DFT results

When Ag<sub>15</sub>Pd<sub>2</sub>Sr<sub>2</sub> in R-3m is calculated with r²SCAN, the phonon-limited resistivity at 300 K along the best direction is 6.86 μΩ cm, the ratio of the highest to the lowest resistivity by direction is 1.39, the phonon-limited resistivity at 77 K by Ziman's formula in r2SCAN is 1.80 μΩ cm, the rise of the phonon-limited resistivity with temperature at 300 K in r2SCAN is 0.343 % per K, the Drude lifetime of the electrons at 300 K in r2SCAN is 20.4 fs and the plasma energy in r2SCAN is 5.33 eV.
When the (310) surface of NbW2Mo8 in C2/m is calculated with r²SCAN, the work function is 4.1 eV.
When HfK<sub>2</sub>O<sub>3</sub> in P6<sub>3</sub>/mcm is calculated with G₀W₀@r2SCAN, with spin-orbit coupling where it matters, averaged at 300 K, over all directions, the mean hole mass by G0W0 is 2.47 mₑ.
When TiS<sub>3</sub> (titanium trisulphide) in P2<sub>1</sub>/m is calculated with r2SCAN+D4, the bulk modulus is 41 GPa.